DFT results

DFT-PBEsol gives diffusion of the Ta_Nb-V_Nb complex in Nb (path: the lowest for long-range travel) (remark: an unconfirmed saddle; this method missed its lab check) an activation volume for migration (positive when the barrier increases with pressure) of -0.3 Å³.

hybrid DFT (HSE06) predicts that migration of the germanium interstitial in c-BN (path: the lowest for long-range travel, charge +2) (remark: a rival form or path lies close; not checked against measurements) has an activation volume for migration (positive when the barrier increases with pressure) of 0.1 Å³, a rate of change of the diffusion barrier with equibiaxial tensile strain in the (001) plane, lowest value over orientations of -65 meV/%, a dE_m/dε for in-plane biaxial strain, (001) plane (ε > 0 in tension, max. over orientations) of 36 meV/%, a (∂Em/∂ε)_min over orientations, uniaxial stress along [110], tension positive of -355 meV/% and a largest (most positive) strain coefficient of the migration energy among orientations, under uniaxial tension along [110] of 290 meV/%.

hybrid DFT (HSE06) gives S migration by the vacancy mechanism in rutile SnO2 [P42/mnm] (path: the lowest for long-range travel along one line, on O's site, paired with a vacancy of O, charge +2) (remark: a rival form or path lies close; not checked against measurements) an activation volume for migration (positive when the barrier increases with pressure) of -0.4 Å³, a strain derivative of the migration barrier for biaxial strain in the (001) plane (tensile positive) of 80 meV/%, a (∂Em/∂ε)_min over orientations, uniaxial stress along [100], tension positive of -64 meV/% and a largest (most positive) strain coefficient of the migration energy among orientations, under uniaxial tension along [100] of 97 meV/%.

DFT (r2SCAN) gives diffusion of the In_Sc-V_Sc complex in cubic O3Sc2 [Ia-3, no. 206] (path: the lowest for long-range travel, charge -3) (remark: a rival form or path lies close; not checked against measurements) an activation volume for migration (positive when the barrier increases with pressure) of -0.3 Å³, a rate of change of the diffusion barrier with equibiaxial tensile strain in the (001) plane, lowest value over orientations of -67 meV/%, a dE_m/dε for in-plane biaxial strain, (001) plane (ε > 0 in tension, max. over orientations) of 84 meV/%, a (∂Em/∂ε)_min over orientations, uniaxial stress along [110], tension positive of -58 meV/% and a largest (most positive) strain coefficient of the migration energy among orientations, under uniaxial tension along [110] of 99 meV/%.

DFT-PBEsol gives diffusion of the Hf_Ge-V_Ge complex in rutile GeO2 [P4_2/mnm, no. 136] (path: the lowest for long-range travel along one line, charge -4) (remark: a rival form or path lies close; not checked against measurements) an activation volume for migration (positive when the barrier increases with pressure) of 0.6 Å³, a strain derivative of the migration barrier for biaxial strain in the (001) plane (tensile positive) of 91 meV/%, a (∂Em/∂ε)_min over orientations, uniaxial stress along [100], tension positive of -29 meV/% and a largest (most positive) strain coefficient of the migration energy among orientations, under uniaxial tension along [100] of 74 meV/%.

DD-r2SCAN gives migration of the boron interstitial in sphalerite (SZn) (path: the lowest for long-range travel, charge +3) (remark: a rival form or path lies close; not checked against measurements) an activation volume for migration (positive when the barrier increases with pressure) of -8.0 Å³, a rate of change of the diffusion barrier with equibiaxial tensile strain in the (001) plane, lowest value over orientations of 24 meV/%, a dE_m/dε for in-plane biaxial strain, (001) plane (ε > 0 in tension, max. over orientations) of 36 meV/%, a (∂Em/∂ε)_min over orientations, uniaxial stress along [110], tension positive of -21 meV/% and a largest (most positive) strain coefficient of the migration energy among orientations, under uniaxial tension along [110] of 46 meV/%.

hybrid DFT (HSE06) predicts that migration of the nickel interstitial in cuprite Cu2O (path: the lowest for long-range travel, charge +1) (remark: a rival form or path lies close; not checked against measurements) has an activation volume for migration (positive when the barrier increases with pressure) of -6.9 Å³.

hybrid DFT (HSE06) predicts that Ge migration by the interstitial mechanism in HfSiO4 [I41/amd] (path: the lowest for long-range travel along one line, charge +4) (remark: depends on the cell's size; a rival form or path lies close; not checked against measurements) has an activation volume for migration (positive when the barrier increases with pressure) of -1.0 Å³, a strain derivative of the migration barrier for biaxial strain in the (001) plane (tensile positive) of 14 meV/%, a (∂Em/∂ε)_min over orientations, uniaxial stress along [100], tension positive of -22 meV/% and a largest (most positive) strain coefficient of the migration energy among orientations, under uniaxial tension along [100] of 35 meV/%.

DFT-PBEsol gives Ta migration by the interstitial mechanism in hexagonal La2O3 [P-3m1] (path: the lowest for long-range travel within one plane, charge +2) (remark: a rival form or path lies close; not checked against measurements) an activation volume for migration (positive when the barrier increases with pressure) of 15.9 Å³.